formula; symmetry; case; method; remark; surface energy σ [J/m2]
monoclinic PdAu₂Sn₂Sb₂; #12; (110) surface, slab thickness = 11.8 Å; HISS+SOC; doubtful: it includes the strain energy of another functional's geometry; 0.70
tetragonal Pt₄Cu₅; #139; (100) surface, slab thickness = 15.8 Å; PET-OMat-S (machine-learned potential); -; 1.85